Task: estimate the HISS+SOC result for monoclinic intermetallic W$_{2}$Pt$_{4}$Ni$_{3}$ (C2/m).
Answer: computed band gap 0.00 eV

Q: What does PBEsol give for B2 RhZn(110) surface (18.9 Å thick film)?
A: The computed band gap is 0.00 eV.

Q: What does HSE06 give for tetragonal silver indium antimonide (AgIn$_{5}$Sb) (I4mm)?
A: The computed band gap is 0.00 eV.

Q: What does LDA give for the (100) surface of Sn4PSe3 (I4/mmm) (14.5 Å film)?
A: The computed band gap is 0.00 eV.

Q: What does HISS give for the (11-20) surface of CsCaSbBr6 (P312) (3.7 Å film)?
A: The computed band gap is 3.15 eV.

Task: estimate the HSE06 result for monoclinic titanium niobium carbide (Ti$_{2}$Nb$_{2}$C$_{3}$) (C2/m).
Answer: computed band gap 0.00 eV

Q: What does HISS give for monoclinic ClNaO$_{2}$(100) surface (C2/c) (11.6 Å thick film)?
A: The computed band gap is 5.56 eV.

Task: estimate the HSE06 result for tetragonal intermetallic CaYRh$_{2}$(110) surface (P4/mmm) (7.1 Å thick film).
Answer: computed band gap 0.00 eV